First-principles data

Q: What does r²SCANh give for orthorhombic calcium orthostannate (Ca$_2$SnO$_4$) in No. 55?
A: The net moment is 0.00 μB per atom.

Q: What does RPBE give for a (001)-oriented surface of tetragonal Pt$_5$TlSi (platinum thallium silicide) in No. 123 (slab: large)?
A: The adsorption energy of O by RPBE is 1.621 eV.

Task: estimate the learned potential, on a structure that it relaxed and DFT didn't result for a (31$\bar{1}$)-oriented surface of monoclinic Zr$_2$Ti$_2$N$_3$ (zirconium titanium nitride) in No. 12.
Answer: adsorption energy of H by a learned potential, on a structure that it relaxed and DFT didn't -0.90 eV, adsorption energy of O by a learned potential, on a structure that it relaxed and DFT didn't -2.55 eV and adsorption energy of H less that of O by a learned potential, on a structure that it relaxed and DFT didn't 1.64 eV

Q: What does rev-vdW-DF2 give for monoclinic HfTa$_2$Se$_6$ (hafnium tantalum selenide) in No. 12?
A: The volume is 22.7 Å³ per atom.

Task: estimate the DFT-r2SCAN result for a (221)-oriented surface of tetragonal CaPd$_4$Ge$_2$ (calcium palladium germanide) in No. 136.
Answer: surface energy 1.22 J/m²

Q: What does DFT-r2SCAN give for the (10$\bar{3}$) monoclinic Ti-V-Mo compound Ti$_3$VMo surface in No. 11?
A: The surface energy is 2.33 J/m².

Q: What does DFT-r2SCAN give for Th3Pd5-type Er$_3$Si$_5$?
A: The volume is 18.9 Å³ per atom.

Q: What does r²SCAN+U give for CrTi2O5 in Cmcm?
A: The energy of formation is -2.90 eV per atom.

Q: What does DFT-r2SCAN give for ScHf44B90 in Cmmm?
A: The density is 11.04 g/cm³, the energy above competing phases is -3 meV/atom, the cohesive energy is 7.30 eV/atom and the states at Fermi level is 0.08 per eV per atom.

Task: estimate the r²SCAN+rVV10 result for the (111) triclinic CNSOF$_5$ surface in No. 2.
Answer: surface energy 0.13 J/m²

Task: estimate the r²SCAN+U result for triclinic Lu$_{24}$Cu$_7$WO$_{48}$ (lutetium copper tungsten oxide) in No. 1.
Answer: energy of formation -3.14 eV per atom

Q: What does DFT-r2SCAN give for the point defect B$_{\mathrm{i}}$ in monoclinic Hf$_3$Zr$_2$N$_4$ (hafnium zirconium nitride) in No. 12?
A: The binding energy of one added B atom is 1.54 eV, the volume that one added B atom takes up is 5.4 Å³ and the change of the cell's net moment with one B atom added is 0.00 μB.

Q: What does DFT-HSE06 give for rhombohedral calcium cyanamide (CaCN$_2$) in No. 166?
A: The calculated band gap is 4.77 eV.

Q: What does DFT-r2SCAN give for the (110) surface of Cu2ZnSiTe4 in I-4 (remark: may be polar)?
A: The surface energy is 0.42 J/m².

Q: What does DFT-r2SCAN give for orthorhombic BaSi$_6$N$_8$ in No. 44?
A: The volume is 12.0 Å³ per atom.

Task: estimate the a fit to the RPA's screening (on r²SCAN's bands) result for orthorhombic magnesium chromate (MgCrO$_4$) in No. 63.
Answer: inverse range of the screening 1.38 Å⁻¹